{"compound": "BiTeI/Cu₂WS₄ van der Waals heterostructure", "method": "r2SCAN+rVV10 with HSE06 band edges", "conduction-band offset (BiTeI minus Cu₂WS₄) [eV]": -1.453}
{"compound": "BiTeBr on BiTeI", "method": "r2SCAN+rVV10 with HSE06 band edges", "conduction-band offset (BiTeBr minus BiTeI) [eV]": -0.360}